At the HSE06 level, ScP (space group P6̄m2) ([112̄0] axis strained by +3%, remaining dimensions unchanged) shows a density of states within about 0.2 eV of the Fermi energy of 0.066 states/eV per atom.
At the MS0 level, Rh₄BiP₃S₄ (space group P1) (ordered P1 structure with 42% unlike-atom pairs) (remark: doubtful: it includes the strain energy of another functional's geometry) shows an energy difference ΔE with respect to the R3 ordered configuration of -10.20 meV/atom.
According to r2SCAN, CaLa₂Ni₄Ga₂ (space group C2/m) has a cell volume per atom of 19.2 Å^3/atom.
At the revPBE0 level, MgTe (space group F4̄3m) ([111] axis strained by -4.5%, remaining dimensions unchanged) shows a calculated direct gap Eg,dir of 4.022 eV and a median photon energy of the optical transitions of 6.636 eV. As measured, unstrained MgTe (zincblende, F-43m) has a band gap of 3.4 eV (direct, low temperature).
At the GW (G0W0@r2SCAN) level, MoCl6 (space group P-31m) (at 2 GPa) shows a calculated band gap of 2.14 eV.
According to HSE06, Bi₂Si₂O₇ (space group C2/m) (-0.5% biaxial strain parallel to (001)) has a conduction-band effective mass of 0.71 m₀.
At the CAM-B3LYP level, MnN2O2 (space group P-3m1) shows a calculated band gap of 6.70 eV.
At the rMS-RPBEl level, CaNbS₃ (space group Pm3̄m) shows a density of states within about 0.2 eV of the Fermi energy of 0.280 states/eV per atom.
At the PBEsol level, Co₂Ru₄Ni₆Cu₃ (space group C2/m) (-1.5% [010] uniaxial strain) shows a net magnetic moment μ of 0.24 μB/atom.
At the r2SCAN level, Ti2Cu3 (space group P4/nmm) (+3.6% biaxial strain in the (001) plane, other dimensions held) shows a density of states within about 0.2 eV of the Fermi energy of 0.363 states/eV per atom, a spin polarisation near the Fermi level of -3.21 %, a highest spin magnetic moment among all atomic sites of 0.354 μB and a mean biaxial stress (tension positive) of 10.06 GPa.
At the MACE-MPA-0 (machine-learned potential) level, Ba3EuTi4O10 (space group I4/mmm) shows a shear modulus (VRH average) of 58.17 GPa, an isotropic Young's modulus in the Voigt–Reuss–Hill (VRH) scheme of 149.4 GPa, an elastic modulus C11 of 259.7 GPa, an elastic modulus C12 of 75.56 GPa, an elastic modulus C13 of 72.24 GPa and an elastic modulus C33 of 134.2 GPa.
At the r2SCAN level, SrCaPd₂Al₄Si₂ (space group C2) (+1.2% biaxial strain parallel to (100)) shows a unit-cell parameter a of 5.845 Å, a b-axis length of 11.13 Å, a lattice parameter c of 5.947 Å, a theoretical density of 4.338 g/cm³, an average nearest-neighbor distance of 2.654 Å and a shortest center-to-vertex distance in the Ca coordination polyhedron of 3.156 Å.
According to PBE0, Cs2K2ZnBi2 (space group R-3m) has a calculated band gap of 1.72 eV.
According to r2SCAN, B19 TiPd (space group Pmma) ([001] axis strained by +1%, remaining dimensions unchanged) has a calculated band gap of 0.00 eV.
According to SOGGA11, Ag₃Zn₆Ga₂BO₁₂ (space group I222) (+1.5% biaxial strain parallel to (010)) has a cell volume per atom of 12.3 Å^3/atom.
According to PET-OMat-S (machine-learned potential), Ag₈Al₃Ga₃ (space group Pm) (ordered Pm structure with 42% unlike-atom pairs) has an E_f of -0.03 eV per atom.
At the PBEsol level, MnIr₂Ge (space group Fm3̄m) shows a net magnetic moment μ of 1.24 μB/atom.
At the r2SCAN level, SrP₆ (space group Fddd) shows a theoretical density of 3.074 g/cm³, an average nearest-neighbor distance of 2.327 Å, a unit-cell parameter a of 5.068 Å, a b-axis length of 11.81 Å, a lattice parameter c of 19.75 Å and an average P-site bond length (first coordination sphere) of 2.206 Å.
At the PBEsol level, SnGe₂SeTe₂ (space group I4/mmm) shows a lowest zone-center optical phonon frequency (negative if imaginary) of -61.40 cm-1.
According to TASK, ScTiNO₂ (space group Imma) has a median photon energy of the optical transitions of 4.935 eV.
According to PET-MAD-S 1.6 (machine-learned potential), Tl₂MgBr₂Cl₂ (space group I4/mmm) has a cell volume per atom of 29.5 Å^3/atom.
According to r2SCAN, In5AlAs6 (space group Pm) has a hole effective mass (harmonic mean over directions) of 0.082 m₀.
According to r2SCAN+rVV10, HfNb₂Mo (space group Immm) has a calculated band gap of 0.00 eV.
According to BEEF-vdW, Al2Zr2Se3S3 (space group Pm) has a calculated band gap of 0.00 eV.